Computed values

one-shot HSE06 on r2SCAN+rVV10 orbitals and geometries predicts that a free-standing (010) slab of polar orthorhombic (Pca21) ZrO₂ with 7 cation layers (bulk polarization along c, pristine surfaces) (remark: this method missed its lab check; the k-mesh can miss a band edge) has an ionisation energy I from bulk E_v at the face with higher E_vac of 8.44 eV and an IP (bulk VBM, lower-vacuum-level side) of 8.31 eV. one-shot HSE06 on r2SCAN+rVV10 orbitals and geometries predicts that a free-standing (110) film of 7 cation layers cut from polar orthorhombic (Pca21) Hf0.5Zr0.5O2 (polar axis c, Hf and Zr in alternate planes, bare) (remark: this method missed its lab check; the k-mesh can miss a band edge) has an ionisation energy I from bulk E_v at the face with higher E_vac of 7.04 eV and an IP (bulk VBM, lower-vacuum-level side) of 6.90 eV. one-shot HSE06 on r2SCAN+rVV10 orbitals and geometries predicts that a freestanding HfO₂ membrane with (101) faces and 4 cation layers, derived from the tetragonal P42/nmc polymorph (indexed with a = 3.6 Å, b = 3.6 Å, c = 5.2 Å, no adsorbates) (remark: this method missed its lab check; the k-mesh can miss a band edge) has an IP (bulk VBM, average of both sides) of 8.39 eV.